Simulation summary

At the HSE06 on r²SCAN+rVV10 geometries level, rutile TiO2 ((100) film at +3% biaxial strain, space group Pnn2) (remark: not checked against measurements) shows a calculated E$_{gap}$ of 3.51 eV. According to r²SCAN+rVV10, the 180° DW parallel to (10$\bar{1}$0) in R3c LiTaO$_{3}$ (the X wall, at -2% biaxial strain across the polar axis) (remark: not checked against measurements) has a calculated E$_{gap}$ (of a single domain, on the supercell's k-mesh) of 4.43 eV, a calculated E$_{gap}$ (with the walls, on the supercell's k-mesh) of 4.00 eV, a valence band edge relative to the single-domain value of 0.06 eV and a conduction band minimum relative to that of a single domain of -0.37 eV. At the HSE06 on r²SCAN+rVV10 geometries level, zincblende AlN with 2.08% of the cations replaced by Be and 2.08% of the anions by O (stress-free, one quasi-random Al47BeN47O cell) (remark: this method missed its lab check) shows a calculated E$_{gap}$ (counting any defect levels) of 4.46 eV. At the rev-vdW-DF2 with spin-orbit coupling level, a 6-layer stack of InSe in AbbA BccB CaaC AbbA BccB CaaC stacking (sites lettered from the bottom, anions in capitals) (remark: not checked against measurements) shows a calculated E$_{gap}$ of 0.45 eV.